amorphous InGaZnO4 of low density (5.53 g/cm³), O atom (bonded to 1 In, 1 Ga and 1 Zn; 3.05 Å from the defect) at interstitial H (charge -1; as H on metal; nearest metals Ga at 1.6 Å, Zn at 2.0 Å, Ga at 2.6 Å, Zn at 3.1 Å and In at 3.2 Å) by HSE06 on r²SCAN geometries (remark: such values missed their lab check; a learned potential made the glass; usually not the lowest form at this charge) => NQCC C_Q for ¹⁷O 5.71 MHz